Simulation summary

Task: estimate the PBE0-D3(BJ)//ωB97X-D3(BJ) result for the gas-phase dissociative ionization e⁻ + MoCl2(NCMe)2 → MoCl(NCMe)2 + Cl⁺ + 2 e⁻ (NCMe: acetonitrile) (remark: not checked against measurements).
Answer: thermochemical threshold at 0 K 15.87 eV

Q: What does ωB97M-V//ωB97X-D3(BJ) give for the gas-phase dissociative ionization e⁻ + Ti(OMe)3(OSiMe3) → Ti(OMe)3⁺ + OSiMe3 + 2 e⁻ (remark: not checked against measurements)?
A: The thermochemical threshold at 0 K is 11.44 eV.

Task: estimate the ωB97M-V//ωB97X-D3(BJ) result for the gas-phase dissociative ionization e⁻ + ScCl3(PMe3) → ScCl2(PMe3)⁺ + Cl + 2 e⁻ (remark: not checked against measurements).
Answer: thermochemical threshold at 0 K 11.18 eV

Q: What does r²SCAN-D4//ωB97X-D3(BJ) give for the gas-phase dissociative electron attachment e⁻ + MgCp(NEt2) → Mg(NEt2) + Cp⁻ (remark: not checked against measurements)?
A: The thermochemical threshold at 0 K is 1.77 eV.